{"compound": "the gas-phase dissociative electron attachment e⁻ + GeH2FCl → GeH2F + Cl⁻", "method": "r2SCAN-D4//ωB97X-D3(BJ)", "remark": "not checked against measurements", "thermodynamic threshold energy at 0 K [eV]": 0.58}
{"compound": "gas-phase reaction e + NiCl2(AsH3) → AsH3⁺ + NiCl2 + 2e", "method": "CCSD(T)//ωB97X-D3(BJ)", "remark": "not checked against measurements", "thermodynamic threshold energy at 0 K [eV]": 10.33}
{"compound": "gas-phase dissociative ionization e⁻ + HfF4(NHMe2) → HfF4⁺ + HNMe2 + 2 e⁻", "method": "B2GP-PLYP-D3(BJ)//ωB97X-D3(BJ)", "remark": "not checked against measurements", "thermodynamic threshold energy at 0 K [eV]": 15.53}
{"compound": "the gas-phase ion-pair formation e⁻ + SiMe2(tBu) → SiMe(tBu)⁺ + CH3⁻ + e⁻", "method": "CCSD(T)//ωB97X-D3(BJ)", "remark": "not checked against measurements", "thermodynamic threshold energy at 0 K [eV]": 10.17}
{"compound": "dissociation of an isolated HNC molecule into NH and C⁻ upon capture of a free electron", "system": "parent molecule: hydrogen isocyanide", "method": "PBE0-D3(BJ)//ωB97X-D3(BJ)", "remark": "not checked against measurements", "thermodynamic threshold energy at 0 K [eV]": 7.56}
{"compound": "the gas-phase ion-pair formation e⁻ + InMe(iBu) → In(iBu)⁺ + CH3⁻ + e⁻", "method": "CCSD(T)//ωB97X-D3(BJ)", "remark": "not checked against measurements", "thermodynamic threshold energy at 0 K [eV]": 7.93}
{"compound": "formation of the SiH3⁺/SiF2⁻ ion pair in electron collisions with free Si(SiH3)F2 molecules", "method": "ωB97M-V//ωB97X-D3(BJ)", "remark": "not checked against measurements", "thermodynamic threshold energy at 0 K [eV]": 8.82}
{"compound": "the gas-phase dissociative electron attachment e⁻ + Ir(acac)(cod) → Ir(cod) + acac⁻", "system": "acac: acetylacetonato, cod: 1,5-cyclooctadiene", "method": "r2SCAN-D4//ωB97X-D3(BJ)", "remark": "not checked against measurements", "thermodynamic threshold energy at 0 K [eV]": 2.44}